aluminum-doped Hf0.5Zr0.5O2, antipolar orthorhombic phase (Pbca), 6.25% of cation sites doped, 1.56% of oxygen sites vacant as compensation, clamped to the polar phase's (111) plane at -2% biaxial strain, in its own lowest orientation, one quasi-random Hf15Zr15Al2O63 cell by r2SCAN+rVV10 -> volume per cation site 32.21 Å³, mean in-plane stress (positive if tensile) -7.9 GPa
La-doped polar orthorhombic Hf0.5Zr0.5O2 (Pca2₁) with La on 6.25% of cation sites and charge-compensating vacancies on 1.56% of O sites, stress-free, one quasi-random Hf15Zr15La2O63 cell, uniform polarization reversal with oxygen crossing the cation planes, through Pbcm by r2SCAN+rVV10 -> volume per cation site (at the transition state) 33.50 Å³, theoretical band gap (at the transition state) 4.03 eV
polar orthorhombic (Pca21) HfO2 with Ce on 6.25% of the cation sites, (111) film at +2% biaxial strain, one quasi-random Hf30Ce2O64 cell, lowest unconstrained path found for polarization reversal in 32 formula units by r2SCAN+rVV10 (remark: the saddle is unconfirmed) -> volume per cation site (at the transition state) 34.01 Å³, theoretical band gap (at the transition state) 2.43 eV
zinc and silicon co-doped zinc blende GaN, 4.17 at.% Zn and 4.17 at.% Si on the cation sublattice, stress-free, one quasi-random Ga44Zn2Si2N48 cell by r2SCAN+rVV10 -> volume per cation site 22.46 Å³
Gd-doped monoclinic ZrO2 (P21/c) with Gd on 6.25% of cation sites and charge-compensating vacancies on 1.56% of O sites, clamped to the polar phase's (001) plane at -3% biaxial strain, in its own lowest orientation, one quasi-random Zr30Gd2O63 cell by r2SCAN+rVV10 (remark: the monoclinic phase is strongly distorted) -> volume per cation site 34.27 Å³, mean in-plane stress (positive if tensile) -12.5 GPa
polar orthorhombic ZrO2 (space group Pca2₁), (001) film at 0% biaxial strain, lowest unconstrained path found for polarization reversal in 32 formula units by r2SCAN+rVV10 -> volume per cation site (at the transition state) 33.91 Å³, theoretical band gap (at the transition state) 4.49 eV
GaN (wurtzite), Gd content 8.33% of cation sites, (0001) film at +1% biaxial strain, one quasi-random Ga44Gd4N48 cell by r2SCAN+rVV10 -> volume per cation site 23.97 Å³, c/a ratio 1.587, mean internal parameter u 0.3822, mean in-plane stress (positive if tensile) 3.7 GPa
polar orthorhombic (Pca21) Hf0.5Zr0.5O2 with Ge on 9.38% of the cation sites, stress-free, one quasi-random Zr15Hf14Ge3O64 cell, uniform polarization reversal with oxygen crossing the cation planes, through Pbcm by r2SCAN+rVV10 -> volume per cation site (at the transition state) 32.23 Å³, theoretical band gap (at the transition state) 3.94 eV